DFT results

* (001) rutile SnO<sub>2</sub> surface (P4<sub>2</sub>/mnm), 9.7 Å slab: r²SCAN+rVV10 E<sub>vac</sub> − E<sub>CBM</sub> 5.96 eV [measured: SnO2 (P42/mnm): electron affinity 4.3 eV]
* (010) HfSiO<sub>4</sub> surface (Cmmm), 13.0 Å slab: BLYP E<sub>vac</sub> − E<sub>CBM</sub> 5.50 eV
* Sb<sub>2</sub>S<sub>3</sub> (P-3m1), sheet, layer count 2: PBE+D3(BJ) E<sub>vac</sub> − E<sub>CBM</sub> 5.10 eV
* (100) InGaTe<sub>5</sub> surface (I-4), 4.0 Å slab: DFT (LDA) (remark: doubtful: the cell's symmetry or starting geometry may have kept it from a lower structure) E<sub>vac</sub> − E<sub>CBM</sub> 5.04 eV